Simulation summary

Task: estimate the PW91 result for trigonal Zn4Mg2SSe5 (P3m1) ((0001) in-plane biaxial strain of +1.6%, no out-of-plane cell relaxation).
Answer: calculated lowest direct bandgap 1.403 eV

Q: What does LDA give for trigonal ScGe2SbTe5 (P3m1)?
A: The calculated lowest direct bandgap is 0.416 eV.